According to MACE-MPA-0 (machine-learned potential), tetragonal NiMn₂Fe (P4/mmm, No. 123) (on the lattice of FePt2Ni) has an elastic constant C44 of 69.54 GPa, a Poisson's ratio (Hill average) of 0.227, a longitudinal speed of sound in a polycrystal of 3.963 km/s, a transverse speed of sound in a polycrystal of 2.356 km/s and an elastic Debye temperature of 323.9 K.
According to DFT (LDA), tetragonal Al₄CoRhRu₂ (P4/mmm, No. 123) (remark: doubtful: it includes the strain energy of another functional's geometry) has an energy of formation of -0.75 eV/atom.
According to PBE+D3(BJ), tetragonal lead(IV) fluoride (I4/mmm, No. 139) has a static permittivity of 10.0.
At the DFT-PBE level, rhombohedral Ta₂AgLiO₆ (R3, No. 146) (-2% biaxial strain in the (0001) plane) shows a lattice constant a of 5.312 Å, a lattice constant c of 14.20 Å, a density of 8.221 g/cm³, a mean distance to the nearest neighbour of 1.998 Å, a shortest distance from Ta to its first shell of neighbours of 1.940 Å and a longest distance from Ta to its first shell of neighbours of 2.074 Å.